Simulation summary

At the PBEsol level, a neutral Sn-on-Ge antisite (site 2 of 3) in Sn2Si4C3Ge3 (P3m1) (36-atom supercell, elemental reference states) shows a formation energy of 1.12 eV.
At the PBEsol level, a neutral La vacancy defect in AuCu3-type lanthanum tristannide (lanthanum-rich, 32 atoms/cell) shows a formation energy of 2.71 eV.
At the TPSS level, a neutral Si vacancy defect in Pd2CaSi2 (I4/mmm) (25-atom supercell, elemental reference states) (remark: doubtful: it includes the strain energy of another functional's geometry) shows a formation energy of 1.84 eV.
According to PBEsol, a neutral Ta vacancy defect (site 2 of 3) in tantalum monocarbide (P63mc) (tantalum-rich, 36 atoms/cell) has a formation energy of 4.68 eV.
At the rVV10 level, a neutral Mo vacancy defect (site 1 of 2) in Mo2W2S7Te (P3m1) (36-atom supercell, elemental reference states) shows a formation energy of 5.47 eV.
At the r2SCAN level, a neutral Si vacancy defect (site 1 of 4) in Ni3CoSi8 (C2/m) (36-atom supercell, elemental reference states) shows a formation energy of 1.16 eV.
According to r2SCAN, a neutral O vacancy (site 1 of 4) in K3Ta2NbO9 (P4/mmm) (30-atom cell, from the pure elements) has a formation energy of 6.61 eV.
According to r2SCAN+D4, a neutral Ag-on-Au antisite in silver tetrafluoroaurate (I4/mcm) (24-atom supercell, elemental reference states) (remark: doubtful: it includes the strain energy of another functional's geometry) has a formation energy of -0.21 eV.
At the r2SCAN+D3(BJ)-ATM level, a neutral Al vacancy defect in Al3ScN4 (Pm-3m) (32-atom supercell, elemental reference states) shows a formation energy of 7.57 eV.
According to r2SCAN+rVV10, a neutral S vacancy defect in manganese monosulfide (R-3m) (sulfur-rich, 28 atoms/cell) (remark: doubtful: it includes the strain energy of another functional's geometry) has a formation energy of 4.23 eV.
At the PBEsol level, a neutral Br interstitial in wurtzite lithium bromide (lithium-rich, 36 atoms/cell) shows a formation energy of 4.45 eV.
According to LDA, a neutral Cd vacancy in CdCl2 (R-3m) (48-atom cell, Cd-rich) (remark: doubtful: it includes the strain energy of another functional's geometry) has a formation energy of 5.74 eV.
According to optB88-vdW, a neutral N vacancy defect in Hf3CN2 (P-3m1) (24-atom supercell, elemental reference states) (remark: doubtful: it includes the strain energy of another functional's geometry) has a formation energy of 4.02 eV.
At the PBEsol level, a neutral O vacancy defect (site 5 of 6) in ZrHf3O8 (Pmm2) (24-atom supercell, elemental reference states) (remark: doubtful: it includes the strain energy of another functional's geometry) shows a formation energy of 6.39 eV.
According to MACE-MPA-0 (machine-learned potential), a neutral Hf vacancy defect in ZrHfS2Te2 (P3m1) (24-atom supercell, elemental reference states) (remark: doubtful: it includes the strain energy of another functional's geometry) has a formation energy of 4.32 eV.
At the PET-OMat-S (machine-learned potential) level, a neutral S-on-Cu antisite (site 2 of 2) in enargite-type copper thiophosphate (32-atom supercell, elemental reference states) shows a formation energy of 2.13 eV.
At the LDA level, a neutral Ti vacancy defect in InTi2N MAX phase (32-atom supercell, elemental reference states) shows a formation energy of 3.23 eV.
According to PBE, a neutral Si-on-Cu antisite in stannite CoCu2SiS4 (32-atom supercell, elemental reference states) (remark: not the ground state) has a formation energy of 1.47 eV.
According to LDA, a neutral Sc vacancy defect in AlInScN3 (P3m1) (24-atom supercell, elemental reference states) has a formation energy of 9.24 eV.
According to PBEsol, a neutral O interstitial in Al2NP (R-3m) (28-atom supercell, elemental reference states) has a formation energy of -2.84 eV.
According to PBE, a neutral H vacancy defect in a sheet of lithium hydroxide (24-atom supercell, elemental reference states) has a formation energy of 3.03 eV.
According to PBE, a neutral As-on-Sb antisite (site 2 of 3) in In2Ga4Sb3As3 (P3m1) (36-atom cell, from the pure elements) has a formation energy of -0.30 eV.
At the r2SCAN level, a neutral Ti vacancy in TiReSi (P-62m) (27-atom cell, from the pure elements) shows a formation energy of 4.80 eV.
At the SevenNet-0 (machine-learned potential) level, a neutral Te vacancy defect (next to 3 Ca and 3 Mn) in Mn2CaTe3 (P-3m1) (24-atom supercell, elemental reference states) (remark: not the ground state) shows a formation energy of 2.62 eV.